Calculated properties

- Mo3CrGa2C2 in No. 156: r2SCAN (ρλ)_max (worst transport axis) 77.2 ×10⁻¹⁶ Ω m², degree of transport spin polarisation -14 %
- Mn5Si4O14 in No. 2: HSE06 calculated Eg^dir 2.25 eV
- Cu4GeS4 in P21/c: r2SCAN shifted to the HSE06 gap refractive index at 589 nm at 30° to the c axis 3.16, b-axis refractive index at 589 nm 3.28, refractive index at 589 nm for light polarized at 40° to a 3.29
- Bi3Sb in No. 25: r2SCAN+rVV10 principal component of the electric field gradient at the antimony site 4.64 ×10²¹ V/m², ηQ(Sb) 0.57, magnitude of e²qQ/h at the Sb site 61.0 MHz, highest ν_NQR(Sb) 17.3 MHz
- CsGd(SO4)2 in No. 147: r2SCAN Gd magnetic moment 6.86 μB
- Y2Zr3Sn4 in P21/c: r2SCAN number of electrons in occupied 5p states per Sn atom 3.0, band center ε_5p − EF of occupied Sn states -2.45 eV
- YFe3Co2 in No. 191: r2SCAN (ρλ)_max (worst transport axis) 14.8 ×10⁻¹⁶ Ω m², degree of transport spin polarisation 27 %
- AgAuF4 in No. 70: r2SCAN ΔEf -1.25 eV atom⁻¹